Calculated properties

| crystal | case | functional | remark | result |
|---|---|---|---|---|
| a-SiO₂ functionalized with OH at 4.1 groups/nm² | C atom (in C3H9Si; bonded to 3 H and Si; one of 3 alike) of the adsorbed product of the step O-H* + SiMe3Cl → O-SiMe3* + HCl, coverage 0.69 × 10¹⁴ cm⁻² | r2SCAN on r2SCAN+rVV10 geometries | one small patch, and a learned potential made the glass; the surface is metastable, as it has a lower form; the product may have lower forms | ground-state QTAIM charge of C -0.62 e; q_Bader(C) with the core hole (hole charge included) -1.37 e; ΔN_Bader of the adsorbate (core-hole state minus ground state, overestimates charge transfer) 0.07; max–min spread in initial-state C 1s chemical shifts among like atoms 0.39 eV |
| α-Al₂O₃ | point defect Rhᵢ, total spin moment of 0 μB in the +3 charge state and 1 μB in the +2 charge state, with a metastable structure in the +3 charge state | HISS | such values missed their lab check | vertical emission energy for radiative capture of an electron by the defect in charge state +3 3.84 eV; vertical optical ionization energy, electron to the conduction band, initial charge state +2 7.38 eV; photon energy of vertical emission on hole capture at charge +2, if radiative 2.06 eV; Franck-Condon photoionization energy for hole release from charge +3 5.60 eV |
| clean Mo(110) | reaction C4H10O3P* + H2O → BuPO3H2 + OH* at a full inhibitor layer of butylphosphonic acid (bound by BuPO3H2 → PC4H10O3* + ½ H2; 5.9 per nm²), simulation cell cross-section 1.54 nm² | rev-vdW-DF2//r2SCAN+rVV10 | r2SCAN+rVV10 missed its lab check on layers' densities and losses; a higher saddle may lie on the way | transition-state energy relative to the separated reactants 0.67 eV |
| Ti(C₂H₅)Br₃* → TiBr₃* + C₂H₅* step on the Al-terminated (110) facet of γ-TiAl | - | r2SCAN+rVV10//rev-vdW-DF2 | this method puts whole depositions too far uphill; the energy of spin polarization is rev-vdW-DF2's; the slab's lower magnetic state isn't used | energy change of the surface reaction, each species adsorbed on its own 0.39 eV |
| free pair of neutral titanium and gallium atoms | Φ = V/V_C, with V_C the bare-nucleus Coulomb repulsion, lowest electronic state found | scalar-relativistic r2SCAN | not checked against measurements; r2SCAN's free Ti atom has a configuration that isn't the lowest in CCSD(T) | screening function at an interatomic distance of 0.9 Å 0.0135; screening function at an interatomic distance of 1 Å 0.00966; screening function at an interatomic distance of 1.1 Å 0.00686; screening function at an interatomic distance of 1.2 Å 0.00480; screening function at an interatomic distance of 1.3 Å 0.00337; screening function at an interatomic distance of 1.4 Å 0.00237 |
| freestanding (100) film of cubic-phase CeO₂ (fluorite, space group Fm-3m) with a thickness of 8 cation layers | clean surface | r2SCAN+rVV10 | not checked against measurements | effective coordination number (ECN) in cation layer 1 from the surface, top and bottom averaged 5.4; effective coordination number (ECN) in cation layer 2 from the surface, top and bottom averaged 7.5; effective coordination number (ECN) in cation layer 3 from the surface, top and bottom averaged 7.9; effective coordination number (ECN) in cation layer 4 from the surface, top and bottom averaged 8.0 |
| amorphous HfO2 with 6.7 OH per nm² | reaction Ru(EtCp)2 → Ru(EtCp)* + EtCp* (Ru(EtCp)2 = bis(ethylcyclopentadienyl)ruthenium), 1.19 nm² cell | optB88-vdW//r2SCAN+rVV10 | r2SCAN+rVV10 missed its lab check on barriers; crowded by its periodic images; one patch of a glass that a learned potential made; the saddle may be that of another motion | E_a from the adsorbed state 3.15 eV |
| sinoite (Si₂N₂O) | point defect Al_Si, lowest-energy configuration for each charge state | HSEsol | not checked against measurements | E(0/-) - E_VBM 0.72 eV; shift per unit pressure of the (0/-1) defect level measured from the valence band edge, E_T − E_V 15 meV/GPa; pressure coefficient of E_C − ε(0/-1) 44 meV/GPa |